When AgAuAs2Te2 (P-1) is calculated with strained cells' levels (r²SCAN, without spin-orbit coupling), the holes' deformation potential is 2.5 eV. We ran strained cells' levels (r²SCAN, without spin-orbit coupling) on the sodium tin phosphide NaSn3P3 (Pmc21, #26) (temperature: 300, bands: hse06, carriers: holes, doping: 19) and found that its holes' deformation potential is 1.7 eV.